Computed values

Task: estimate the rev-vdW-DF2 result for the reaction HI* → H* + I* on Ru(0001) precovered with 1.3 dmpd per nm² (1.59 nm² cell, dmpd: 2,4-dimethylpentadienyl) (remark: this method missed its lab check on clean surfaces' barriers; the clean surface's value is doubtful; the saddle is mainly another motion than the bond's breaking; the clean surface's cell may differ in width).
Answer: energy of the transition state less that on the clean surface, both relative to the gas 0.20 eV

Q: What does rev-vdW-DF2 give for the reaction Rh(hfac)(CO)2* → Rh(CO)2* + hfac* on Rh(211) precovered with 5.6 O per nm² (1.78 nm² cell, hfac: hexafluoroacetylacetonate) (remark: this method missed its lab check on clean surfaces' barriers; it binds differently on the clean surface; DFT didn't follow the whole path; the clean surface's value is doubtful)?
A: The energy of the transition state less that on the clean surface, both relative to the gas is 2.07 eV.

Task: estimate the RPBE//rev-vdW-DF2 result for the reaction Ir(MeCp)(cod)* → Ir(cyclo[C(CH2)CHCHCHCH])(cod)* + H* on Ir(211) precovered with 1.1 (MeCp) per nm² (1.82 nm² cell, cod: 1,5-cyclooctadiene) (remark: it binds differently on the clean surface).
Answer: energy of the transition state less that on the clean surface, both relative to the gas 0.89 eV

Q: What does rev-vdW-DF2 give for CH$_3$CH(CH$_3$)OH* → CH$_3$CH(CH$_2$)OH* + H* on Mo(110) precovered with 5.3 Br/nm² (1.12 nm² surface supercell) (remark: this method missed its lab check on clean surfaces' barriers)?
A: The energy of the transition state less that on the clean surface, both relative to the gas is 0.46 eV.